* ZrPt2Cu (space group P4/mmm, tetragonal): DFT (r2SCAN) mass density 14.37 g/cc, E_compound − E_competing phases 160 meV per atom, cohesive energy per atom 5.97 eV per atom, density of states at the Fermi level 0.64 per eV per atom
* ZrGeSb (space group P4/nmm, tetragonal): DFT (PBEsol) mass density 7.69 g/cc, E_compound − E_competing phases 2 meV per atom, density of states at the Fermi level 0.33 per eV per atom